Computed values

| Formula | Space group | Method | Result |
|---|---|---|---|
| KFeHBP2O9 | P-1 | HSE06 | maximum absolute site-projected moment within Fe spheres 4.10 μB |
| C<sub>10</sub>H<sub>12</sub>Cu<sub>2</sub>N<sub>10</sub>O<sub>2</sub> | #14 | HSE06 | maximum absolute site-projected moment within Cu spheres 0.71 μB |
| IrCr<sub>2</sub>MnO<sub>8</sub> | #65 | HSE06 | maximum absolute site-projected moment within Mn spheres 2.71 μB; maximum absolute site-projected moment within Cr spheres 2.07 μB; maximum absolute site-projected moment within Ir spheres 0.73 μB; maximum absolute site-projected moment within O spheres 0.15 μB |
| CoSnP<sub>2</sub>O<sub>8</sub> | #11 | HSE06 | maximum absolute site-projected moment within Co spheres 2.61 μB |